Computed values

Crystal	System	Method	Remark	Negative of the energy of occupied level 43 relative to vacuum, counted from the highest, degenerate levels grouped [eV]	Negative of the energy of occupied level 44 relative to vacuum, counted from the highest, degenerate levels grouped [eV]	Negative of the energy of occupied level 45 relative to vacuum, counted from the highest, degenerate levels grouped [eV]	Negative of the energy of occupied level 46 relative to vacuum, counted from the highest, degenerate levels grouped [eV]	Negative of the energy of occupied level 47 relative to vacuum, counted from the highest, degenerate levels grouped [eV]
gaseous CoCl2(tmeda)	name: dichloro(tetramethylethylenediamine)cobalt	G0W0@ωB97X-D3(BJ)//ωB97X-D3(BJ)	not checked against measurements	23.6	23.7	25.2	29.5	30.0